Computed values

Q: What does DFT (PBEsol) give for a (100)-oriented PrRu₂P₂ surface (I4/mmm, no. 139) (8.1 Å thick layer)?
A: The spin polarisation near the Fermi level is 67.87 % and the highest spin magnetic moment among all atomic sites is 2.047 μ_B.

Q: What does hybrid DFT (HSE06) give for a Co dopant on a Pd site (Co_Pd) (next to 8 Pd and 4 Sc) in ScHfPd₆ (P4/mmm, no. 123) (1/24 substitution)?
A: The spin polarisation near the Fermi level is -3.56 %, the net μ_spin per cell is 1.977 μ_B and the highest spin magnetic moment among all atomic sites is 2.039 μ_B.

Q: What does DFT (r2SCAN) give for VRu₄Ge₃ (I4/mmm, no. 139) (remark: doubtful)?
A: The spin polarisation near the Fermi level is 60.14 %.

Task: estimate the DFT (r2SCAN) result for Mn₂Co₂SiGe (Pmn2₁, no. 31).
Answer: spin polarisation near the Fermi level 6.20 %, highest spin magnetic moment among all atomic sites 3.514 μ_B and E_mix (ref. MnCoSi and MnCoGe, both Pnma) 2.633 meV/atom

Task: estimate the DFT (r2SCAN) result for a (110)-oriented Co₃Zn surface (P4/mmm, no. 123) (5.3 Å thick layer) (remark: doubtful).
Answer: spin polarisation near the Fermi level -66.55 %

Task: estimate the HISS result for a (001)-oriented Mn₆Co₅Ni surface (Immm, no. 71) (6.0 Å thick layer) (remark: doubtful).
Answer: spin polarisation near the Fermi level -7.34 %

Task: estimate the DFT (PBEsol) result for the (110) surface of Mg3Sc4Rh (P4/mmm) (6.9 Å film) (remark: doubtful).
Answer: spin polarisation near the Fermi level 2.33 % and highest spin magnetic moment among all atomic sites 0.103 μ_B

Task: estimate the hybrid DFT (HSE06) result for the (110) surface of FeZn2 (Cmcm) (10.2 Å film) (remark: doubtful).
Answer: spin polarisation near the Fermi level -24.47 %

Task: estimate the hybrid DFT (HSE06) result for a neutral Zr vacancy defect (Vac_Zr) in CaZrFe₄Si₄ (P4/mmm, no. 123) (40-atom simulation cell).
Answer: spin polarisation near the Fermi level -20.54 % and highest spin magnetic moment among all atomic sites 1.455 μ_B

Q: What does DFT (PBEsol) give for a Ta dopant on a Zr site (Ta_Zr) in Mg₂ZrNi₉ (R-3m, no. 166) (1/4 substitution) (remark: doubtful)?
A: The spin polarisation near the Fermi level is -8.21 %, the net μ_spin per cell is 4.307 μ_B and the highest spin magnetic moment among all atomic sites is 0.145 μ_B.

Task: estimate the hybrid DFT (HSE06) result for a (001)-oriented Ta₆Cr₅Mn surface (Immm, no. 71) (6.5 Å thick layer) (remark: doubtful).
Answer: spin polarisation near the Fermi level -41.95 %

Task: estimate the DFT (r2SCAN) result for a (11-20)-oriented NiCu₅ surface (P-3m1, no. 164) (3.8 Å thick layer).
Answer: spin polarisation near the Fermi level -25.72 % and highest spin magnetic moment among all atomic sites 0.726 μ_B

Q: What does BEEF-vdW give for a two-dimensional (2D) nanosheet of HgIrCl₆ (C2, no. 5) (2 layers thick)?
A: The spin polarisation near the Fermi level is -63.01 % and the highest spin magnetic moment among all atomic sites is 0.546 μ_B.

Q: What does DFT (r2SCAN) give for a (0001)-oriented RhCo₃ surface (P6₃/mmc, no. 194) (6.1 Å thick layer) (remark: doubtful)?
A: The spin polarisation near the Fermi level is -62.30 %.

Task: estimate the DFT (PBEsol) result for the (001) surface of CaCo4In6 (I-42m) (9.5 Å film) (remark: doubtful).
Answer: spin polarisation near the Fermi level -37.30 %

Q: What does DFT (r2SCAN) give for a neutral Sn antisite on the Fe site (Sn_Fe) in MgFeSn₂O₆ (R3, no. 146) (40-atom simulation cell)?
A: The spin polarisation near the Fermi level is -90.71 %, the net μ_spin per cell is 12 μ_B and the highest spin magnetic moment among all atomic sites is 3.510 μ_B.

Q: What does DFT (PBEsol) give for a (110)-oriented Co₂Ni₂GeSi₃ surface (Fmm2, no. 42) (11.0 Å thick layer) (remark: doubtful)?
A: The spin polarisation near the Fermi level is -7.90 %.

Q: What does DFT (r2SCAN) give for a (100)-oriented film of HfTi₂Al₂ (ca. 7 Å thick, in the ordered crystal's own setting, outermost Al sites occupied by Mg)?
A: The spin polarisation near the Fermi level is 11.81 % and the highest spin magnetic moment among all atomic sites is 0.984 μ_B.

Q: What does DFT (r2SCAN) give for a Mo dopant on a vanadium site (Mo_V) (site 1 of 2) in TiTaV₂O₆ (R3, no. 146) (1/8 substitution)?
A: The spin polarisation near the Fermi level is -29.47 %, the net μ_spin per cell is 19 μ_B and the highest spin magnetic moment among all atomic sites is 2.169 μ_B.

Q: What does DFT (PBEsol) give for a Mn dopant on a Mg site (Mn_Mg) (4-fold site) in majindeite (Mg₂Mo₃O₈) (1/4 substitution) (remark: doubtful: this method may have relaxed the cell to another structure than the given one)?
A: The spin polarisation near the Fermi level is 19.49 % and the highest spin magnetic moment among all atomic sites is 3.867 μ_B.

Task: estimate the DFT (LDA) result for the (10-10) surface of Nb2Co3Sn (P63/mmc) (4.3 Å film) (remark: doubtful).
Answer: spin polarisation near the Fermi level -13.52 %

Q: What does DFT (r2SCAN) give for Nb₃MnSe₆ (P6₃22, no. 182) (remark: doubtful: the average over energy may be far from the value at the Fermi level itself, and can even change the other way)?
A: The spin polarisation near the Fermi level is 40.40 %.

Q: What does DFT (r2SCAN) give for a S dopant on a B site (S_B) in Mn₅B₂Ge (Fmmm, no. 69) (1/8 substitution) (remark: doubtful: the cells may be in different spin or electronic states, so their differences needn't come from the stated change)?
A: The spin polarisation near the Fermi level is 11.23 % and the net μ_spin per cell is 46.34 μ_B.

Q: What does DFT (r2SCAN) give for Fe substituting for Co in HfTiMoCo (F-43m) (1 in 8)?
A: The spin polarisation near the Fermi level is -11.23 % and the highest spin magnetic moment among all atomic sites is 2.896 μ_B.